Calculated properties

| formula | space group | system | functional | remark | result |
|---|---|---|---|---|---|
| gallium zinc oxide (amorphous, 2 Ga per 1 Zn) | - | O atom (neighbours Ga at 1.92 Å (which has 4 O), Ga at 2.00 Å (4 O), Ga at 2.05 Å (5 O), Zn at 2.20 Å (4 O); 2.88 Å from the defect) at an O vacancy (charge +1; the missing O was bonded to 3 Ga; nearest metals Ga at 1.6 Å, Ga at 2.1 Å, Ga at 2.2 Å, Ga at 3.1 Å and Zn at 3.3 Å) | r²SCAN | a learned potential made the glass; this form is never the stable one in HSE06 | atomic s spin population ρs in the PAW sphere 0.004 electrons; p component of the local spin magnetization in the PAW sphere 0.047 electrons |
| substitutional N on the O site near the interface of SiO2 on the polar faces of GaN | - | 6.0 Å into the amorphous SiO2 from interface 2, the N face, (000-1), of GaN against SiO2, at a site bonded to 2 Si, Fermi level at the VBM of GaN, against N2 molecules and O2 molecules | HSE | one site in one model; includes a wider rearrangement of the stack; not converged with the cell's size; not checked against measurements | formation energy for a defect charge of +2 2.57 eV |
| wurtzite AlN | No. 186 | sulfur-zirconium pair (S(N)–Zr(Al)), most favourable atomic arrangement for each defect charge | r²SCAN | one charge would lose its carrier to a band; not checked against measurements | acceptor ionization energy (0/-) 4.95 eV; pressure coefficient of the (0/-1) transition level relative to the valence band maximum 7 meV/GPa; ∂(E_CBM − ε(0/-1))/∂P 35 meV/GPa |
| melt-quenched amorphous InGaZnO4 (quench rate 3 K/ps) | - | Ga atom (bonded to 4 O; 3.60 Å from the defect) at an O vacancy (charge +2; the missing O was bonded to 1 Ga and 2 Zn; nearest metals Zn at 2.1 Å, Ga at 2.1 Å, Zn at 2.9 Å, In at 2.9 Å and Ga at 3.1 Å) | HSE06 on r2SCAN geometries | such values missed their lab check; a learned potential made the glass; includes a lasting rearrangement of the glass | ⁷¹Ga quadrupolar coupling constant C_Q -21.6 MHz |
| TiN | Fm-3m | (553) surface, unreconstructed, vicinal to Ti-ended (111), second lowest-energy edge termination in PBEsol at midway chemical potentials, whose least coordinated atom is Ti with 2 neighbours, with 0.33 fewer N atoms per period than the crystal and its terraces would have | r2SCAN+rVV10 on rescaled PBEsol geometries | not checked against measurements; run without spin, though a magnetic state lies lower | surface formation energy (chemical potentials midway between the pure elements' limits) 4.63 J m⁻² |
| the gas-phase ligand exchange NiH(tmeda)Cl + BH3 → NiH2(tmeda) + BH2Cl | - | tmeda: tetramethylethylenediamine | ωB97M-V//ωB97X-D3(BJ) | not checked against measurements; the saddle lies below the separated products; a ground state's spin is unsure | H(TS) − H(separated reactants) at 298 K on the singlet (S = 0) surface 14.2 kJ/mol |
| a-In-Sn-Zn-O (In:Sn:Zn = 1:1:1) containing an H_i defect | - | average over sites | HSE06 (relaxed in HSE06) | a learned potential made the glass; not checked against measurements; some of its traps are shallow in r2SCAN, and may ionise in a larger cell | relative energy of OH beside two trapped electrons with respect to the hydride (q = -1) -0.56 eV |
| zircon-type HfSiO4 | - | substitutional cobalt impurity at the hafnium site, charge -1, spin 2, about C2v symmetry, nucleus: Si with 4 O at 1.61 to 1.62 Å, 2.79 Å from the atom with the most spin | r2SCAN on HSE06 geometries | the isotropic part lacks core polarization | ²⁹Si isotropic hyperfine coupling constant 3.14 MHz; silicon-29 dipolar hyperfine coupling constant (A∥ − A_iso)/2 -0.55 MHz |
| interstitially incorporated Mg in amorphous Y2O3 | - | total charge +2, sample mean over the set of cells | r²SCAN | a learned potential made the glass | Bader charge of Mg in the initial state of the migration 1.73 e; M_tot (initial state of migration) 0.0 μ_B; nearest-neighbour distance of Mg in the initial state of migration 1.97 Å; E_strain of the glass (initial state of migration) 3.20 eV |
| alpha-Al2O3 | No. 167 | magnesium-zinc pair (Mg(Al)–Zn(Al)), charge -1, spin 1/2, about C1 symmetry, nucleus: Mg with 6 O at 1.93 to 2.09 Å, part of the defect, 1.98 Å from the atom with the most spin | DD-PBE0 on HSE06 geometries | HSE06, which gave the structure, may spread the hole too far; the isotropic part lacks core polarization | A_iso(²⁵Mg) 2.40 MHz; b(²⁵Mg) = (A∥ − a)/2 -0.42 MHz |
| indium gallium oxide (amorphous, 3 In per 1 Ga) | - | O atom (bonded to 4 In; 3.18 Å from the defect) at an O vacancy holding one H (charge +1; as H on metal; the missing O was bonded to 3 In; nearest metals In at 2.2 Å, In at 2.5 Å, In at 2.6 Å, In at 2.8 Å and Ga at 3.0 Å) | LAK on r2SCAN geometries | such values missed their lab check; a learned potential made the glass | ¹⁷O quadrupolar coupling constant C_Q 3.78 MHz |
| F-43m SiGe containing 7.3×10²⁰ cm⁻³ of Cd_Si defects (3.12% of Si sites) | - | ordered alloy, periodic dopants in charge state q = 0, undoped lattice parameters from r2SCAN, w/o SOC | HSE06 on r2SCAN geometries | not checked against measurements; its carriers are neither clearly free nor bound | L-valley energy relative to the conduction band minimum in the undoped host 0.427 eV; dopant-induced change in the L-valley offset from the conduction band edge 0.020 eV |
| zinc-blende SiGe | - | substitutional chromium impurity at the silicon site, an ordered alloy, charge 0, spin 1, about Td symmetry, nucleus: Cr with 4 Ge at 2.48 Å, part of the defect and with the most spin | DD-PBE0 on HSE06 geometries | transition-metal guests' couplings missed their lab check; may be spin-contaminated; the orbital term is left out, and may be large | A_iso(⁵³Cr) 11.6 MHz; b(⁵³Cr) (hyperfine convention A∥ = a_iso + 2b) 0.00 MHz |
| bare GaN(10-10) surface | - | C atom (in CH3; bonded to 3 H, and to Ga of the surface; one of 2 alike) of reacted AlMe3 (split into CH3Al (on Ga and N) and 2 × CH3 (on Ga)), coverage = 1.01/nm2 | PBEsol ΔSCF on r2SCAN+rVV10 geometries | not checked against measurements; other products may be lower | C 1s XPS chemical shift vs. gas-phase Al(CH3)3 (its C bonded to 3 H and Al) -1.03 eV |
| a single In adatom at an A step (with a square microfacet) of Cu(111) | - | - | GGA-PBEsol | the same calculation in r2SCAN+rVV10 missed its lab check on barriers | Ed on the upper terrace (hop mechanism) 0.032 eV; Ea for hopping along the step foot 0.157 eV; energy barrier for an adatom at the upper step edge to hop down to the lower terrace 0.278 eV; ES barrier for descent by hopping, E_saddle(step) − E_saddle(terrace) 0.247 eV; push-out barrier for step descent, from the upper edge 0.408 eV; ES barrier for descent by exchange, E_saddle(step) − E_saddle(terrace) 0.377 eV |
| isolated slab with 5 metal-atom layers built from bulk ferroelectric Pca21 ZrO2 in the (111) orientation | - | polar c axis, 4 O replaced with F (2 F per O) on each face of a 46 Å² surface cell | r2SCAN on r2SCAN+rVV10 geometries | not checked against measurements; includes the effect of the field from its faces' net charge | area-normalized excess energy ΔE/2A (average of both faces, relative to the crystal and free HF and H2O at 0 K) -1.216 J m⁻²; energy with respect to the bulk monoclinic (P21/c) phase and isolated HF and H2O molecules at 0 K -297.2 meV per cation |
| indium zinc oxide (amorphous, 1 In per 5 Zn) | - | O atom (bonded to 4 Zn; 3.00 Å from the defect) at an O vacancy holding one H (charge +1; as H on metal; the missing O was bonded to 4 Zn; nearest metals Zn at 1.9 Å, Zn at 1.9 Å, Zn at 2.1 Å, Zn at 2.6 Å and Zn at 3.2 Å) | r²SCAN | not checked against measurements; a learned potential made the glass; without the cell's charged background, about 0.2 eV higher per unit of positive charge; with the core hole its sign may differ | initial-state contribution to the O 1s binding energy shift from the average over O atoms in the defect-free film 0.42 eV; O 1s BE shift (initial state only, same atom, defective minus pristine) 0.27 eV |
| vitreous TiSi2O6 | - | one NH3 molecule, at one cell's bottleneck, in a ring of 1 Ti, 7 Si and 8 O atoms, centred 1.71 Å from the nearest atom of the undisturbed glass, closest contact H to O 1.98 Å | transition-state theory on r2SCAN+rVV10 | not checked against measurements; a learned potential made the glass; a lower path may be missing; uncertain by an order of magnitude or more; a real film may be far more permeable | log10 of that cell's dilute-gas permeability in mol/(m s Pa) at 200 °C -23.7; log10 of that cell's dilute-gas permeability in mol/(m s Pa) at 400 °C -21.2; log10 of that cell's dilute-gas permeability in mol/(m s Pa) at 900 °C -18.5 |
| amorphous In-Ga-Zn oxide (In:Ga:Zn = 3:1:1) | - | In atom (bonded to 5 O; 2.85 Å from the defect) at interstitial H (charge -1; as a hydroxyl; nearest metals In at 2.6 Å, Zn at 2.8 Å, In at 2.8 Å, In at 2.9 Å and In at 3.0 Å) | LAK on r2SCAN geometries | such values missed their lab check, which had only other elements; a learned potential made the glass; it may ionize in a larger cell; metals trap two of the electrons, and in HSE06 such forms are almost never as stable as charge +1; includes a lasting rearrangement of the glass | ¹¹⁵In quadrupole coupling C_Q (eQV_zz/h) -300 MHz |
| HI on Ru(0001) with 2.0 preadsorbed CH2CHCHCH2 per nm² | - | A = 1.02 nm² | r2SCAN+rVV10//rev-vdW-DF2 | the same calculation in rev-vdW-DF2 missed its lab check on clean surfaces; an adsorbed state may be short-lived | adsorption energy relative to that on the clean surface (positive = destabilized) 0.08 eV |
| calcium-doped wurtzite ZnS (33.3% of cation sites) | - | no applied stress, one SQS realization with cell contents Zn32Ca16S48 | r2SCAN+rVV10 | - | unit-cell volume per cation site 43.94 Å³; lattice parameter ratio c/a 1.554; average internal structural parameter u 0.3920 |
| gas-phase dissociation MnCp(CO)(PH3) → Mn(CO)(PH3) + Cp | - | - | B2GP-PLYP-D3(BJ)//ωB97X-D3(BJ) | not checked against measurements; a ground state's spin is unsure; spin-contaminated | bond cleavage energy at 0 K 3.76 eV |
| β-Si3N4(0001) slab terminated by 6.0 NH2 and 6.0 NH per square nanometer of surface | - | C atom (in C9H24HfN3; bonded to 3 H and N; C-N 1.46 Å; one of 2 alike) of the adsorbed product of the step N-H* + Hf(NEtMe)4 → N-Hf(NEtMe)3* + HNEtMe, coverage = 0.67/nm2 | HSE06 ΔSCF on r2SCAN+rVV10 geometries | not checked against measurements; the product may have lower forms | C 1s CLS referenced to C bonded to 3 H and N in free Hf(NMeEt)4, average of 4 like atoms -1.65 eV |
| reaction of the F⁻ anion with Ga(NH2)2(NH3)–NHGa(NH2)2(NH3) (model compound for GaN) that cleaves the Ga–N linkage in water | - | explicit solvation by 3 further H2O, 1 mol dm⁻³ etchant, mechanism in which the metal first coordinates the new ligand | PBE0-D3(BJ)/SMD//B3LYP-D4 | this method missed its lab check; includes the metal's uptake of water; the metal may hold too few waters; forms with a further bridge, which can be much lower, were left out | Gibbs energy change ΔG for forming the prereaction complex from the separated reactants at 25 °C -33.0 kJ/mol; relative Gibbs energy of TS1 (Ga-F formation, 25 °C, separated reactants taken as zero) 17.7 kJ/mol; relative Gibbs energy ΔG of the intermediate (bond uncleaved, incoming non-water group bound to the metal, 25 °C, separated reactants as zero) 3.2 kJ/mol; Gibbs free energy change ΔG on going from the separated reactants to the second TS (Ga–N scission) at 25 °C 27.1 kJ/mol; G(product complex) − G(separated reactants) at 25 °C -10.0 kJ/mol |
| surface step Al(CH3)Cl* → AlCl* + CH3* on aluminum/copper-terminated θ-CuAl2(101) | - | - | r2SCAN+rVV10//rev-vdW-DF2 | the same calculation in rev-vdW-DF2 missed its lab check | forward activation barrier from the adsorbed reactant 0.59 eV |
| a-Al2O3/(-201) β-Ga2O3 heterostructure | - | O atom (bonded to 3 Al at 1.78 to 1.84 Å; 4.6 Å from the defect's centre; 3.6 Å into the amorphous Al2O3 from the other interface) at an O vacancy (charge +2; 5.4 Å into the amorphous Al2O3 from the interface) in a stack | HSE | one small model of the interface; the glass has partly ordered; includes a wider rearrangement of the stack; atoms move off their sites | ground-state intrinsic atomic orbital charge q_IAO of O -0.90 e |
| Ge–Ge bond-breaking reaction of N(CH3)4⁺/OH⁻ with GeH2(OH)-GeH3, a cluster model for germanium, in water | - | 1 M pre-complexed etchant, +3 explicit H2O, associative route | r2SCAN-D4/SMD//B3LYP-D4 | this method missed its lab check | G(product complex) − G(separated reactants) at 25 °C 7.4 kJ/mol |
| Ir(100) surface reaction Ir(cyclo[CH2CHCHCHCHCH])(EtCp)* → Ir(EtCp)* + cyclo[CH2CHCHCHCHCH]* | - | - | harmonic transition-state theory on rev-vdW-DF2 | this method missed its lab check on barriers | base-10 logarithm of the per-site reverse rate constant in s⁻¹ at 300 °C and unit coverages -4.5 |
| HfZrO4 | No. 7 | interstitial nitrogen, total spin moment of 1 μB in the 0 charge state and 0 μB in the -1 charge state | DD-r2SCAN | other motions may carry the capture; one vibration describes it poorly; such barriers missed their lab check, and real ones can be far lower | electron capture barrier from Marcus theory (initial charge state 0) 0.31 eV |
| homogeneous gas-phase protolytic reaction between Ta(CH3)2Cl2I and HI producing Ta(CH3)Cl2I2 and CH4 | - | - | transition-state theory with Eckart tunneling on CCSD(T)//ωB97X-D3(BJ) | the same calculation in ωB97M-V missed its lab check on rates; its basis overbinds saddles with such heavy atoms, so the barrier is probably too low | log10 of the bimolecular rate constant in cm³/(molecule·s) at 100 °C (high-pressure limit) -19.0; log10 of the bimolecular rate constant in cm³/(molecule·s) at 200 °C (high-pressure limit) -18.0; log10 of the bimolecular rate constant in cm³/(molecule·s) at 300 °C (high-pressure limit) -17.3; log10 of the bimolecular rate constant in cm³/(molecule·s) at 400 °C (high-pressure limit) -16.8 |
| reaction cyclo[C(CH3)(NCH3)N(CH3)SiH]* → SiHN(C(CH3)(NCH3))(CH3)* on Ni(111) | - | - | RPBE//rev-vdW-DF2 | - | forward activation barrier from the adsorbed reactant 0.39 eV |
| thermal ALD of Al3Ta on Al-terminated Al3Ta(110) from TaCl5, then Al(CH3)2Cl, then H2 | - | doses: 10 Pa for 2 s then 100 Pa for 10 s then 100 Pa for 10 s, with 5 s purges | a mean-field microkinetic model on RPBE//rev-vdW-DF2 (worse than guessing on published processes) | this model missed its lab check; saturation is unsure, as dense layers rebuild the surface; the cycles deposit an excess of the co-reactant's metal, with solid C favoured; not yet steady | net GPC (Al, 400 °C) 6.1 atoms/nm²; net GPC (Ta, 400 °C) 0.026 atoms/nm² |